{"compound": "Rb₃AuSeS", "space_group": "R3c", "method": "PET-OMAD-S (machine-learned potential)", "formation enthalpy [eV per atom]": -0.93}